DFT results

Task: estimate the r2SCAN+rVV10 result for the reaction O-H* + InMe2(dmp) → O-InMe(dmp)* + CH4 (first ligand exchange; dmp = 3-dimethylaminopropyl) on α-cristobalite SiO2(101) with a single-silanol surface concentration of 4.9 × 10¹⁴ cm⁻² (calculated in a cell of 1.63 square nanometers).
Answer: ZPE(TS) − ZPE(adsorbed reactants) -0.11 eV, zero-point energy correction to the transition-state energy relative to the separated reactants -0.09 eV, zero-point energy correction to the adsorption energy before reaction 0.03 eV and ZPE(separated products) − ZPE(separated reactants) 0.00 eV